DFT results

formula & space group & case & functional & remark & result \\
\hline
hydrogen interstitial (H_i) in amorphous In-Ge oxide with In:Ge = 5:1 & - & simulation cell of 155 atoms, sample ID 6, Fermi level at the conduction band bottom, energies vs. ½H2 & HSE06 (relaxed in HSE06) & a learned potential made the glass; not checked against measurements; includes a lasting rearrangement of the glass & energy of formation at the most favourable site as a hydroxyl group with two neighbouring trapped electrons (charge -1) 0.63 eV \\
alpha-Al2O3 & R-3c & Mo on Al's site, net spin 3 μB at charge 0 and 2 μB at charge -1 & DD-r2SCAN & such values missed their lab check & 0 K emission peak width (FWHM) for capture of a VBM hole by the -1 charge state 0.77 eV \\
N-covered Ru(10-10) at a coverage of 17.4 N atoms/nm², starting from the clean surface & - & reaction NH3(g) → N(surface) + 3/2 H2(g), 0.92 nm² slab cell & RPBE//r2SCAN+rVV10 & r2SCAN+rVV10 missed its lab check; a rebuilt layer, which a real surface needn't reach; r2SCAN+rVV10's magnetism here may be an artefact & mean energy change of the reaction on going from zero to this coverage 1.10 eV \\
Al(N(CH3)2)3* → Al(N(CH3)2)2* + N(CH3)2* on the Al/Ru-terminated RuAl(110) surface & - & - & r2SCAN+rVV10//rev-vdW-DF2 & the same calculation in rev-vdW-DF2 missed its lab check; the slab's lower magnetic state isn't used & activation barrier relative to the adsorbed reactant 0.61 eV; Ea,app (from the gas-phase reactant) -2.70 eV \\
bare TiO2(110) in the rutile structure & - & ordered monolayer of the phosphonic acid C7H9O3P (R-PO(OH)2 → RPO3H* + H*, R = benzyl, H* on a surface anion) & rev-vdW-DF2 & this kind of calculation missed its lab check; sensitive to the slab's thickness; at one density or more, not every molecule is bonded to the surface; at one density or more, protons moved, so the layer isn't quite the equation's product & grafting density σ with minimum energy per molecule (σ = 2.61, 3.49 or 5.23) 2.61 molecules/nm² \\
α-cristobalite SiO2(101) slab with 4.9 single Si–OH groups per square nanometer of surface & - & reaction O-SiHCl2* + H2O → O-SiCl2(OH)* + H2 (co-reactant's ligand exchange; following O-H* + SiHCl3 → O-SiHCl2* + HCl; the grafted Si is bonded to one O of the surface), A_cell = 1.63 nm² & transition-state theory on r2SCAN+rVV10 & this method missed its lab check on barriers & log10 reaction rate (s⁻¹ per free site, from the gas, 1 Torr, 100 °C) -5.5; log10 reaction rate (s⁻¹ per free site, from the gas, 1 Torr, 200 °C) -4.3; log10 reaction rate (s⁻¹ per free site, from the gas, 1 Torr, 300 °C) -3.5; log10 reaction rate (s⁻¹ per free site, from the gas, 1 Torr, 400 °C) -2.9; log10(k/s⁻¹) from the adsorbed state at 100 °C -3.7; log10(k/s⁻¹) from the adsorbed state at 200 °C -0.6 \\
interstitial O near the interface of SiO2 on Si0.5Ge0.5(001) strained to Si & - & 0.9 Å into the Si0.5Ge0.5 from interface 2, bonded to 2 Si at charge 0, bonded to 2 Si at charge -2 & HSE & one site in one model; the defect moves or rebonds away from this site & total spin magnetization in charge state 0 0.00 μ_B; d_min of the O atom (bond to Si, q = 0) 1.623 angstrom; Q(O) from IAO analysis, charge state 0 -0.92 e \\
cobalt monoaluminide & Pm-3m & [111] tensile test at a constant confining pressure of 8 GPa, other stresses relaxed, stress and strain measured from the hydrostatically compressed state & RPBE & - & true tensile stress at 1% strain 3.53 GPa; true tensile stress at 2.5% strain 8.26 GPa; true tensile stress at 5% strain 14.7 GPa; true tensile stress at 7.5% strain 19.8 GPa; true tensile stress at 10% strain 23.6 GPa; true tensile stress at 12.5% strain 26.5 GPa \\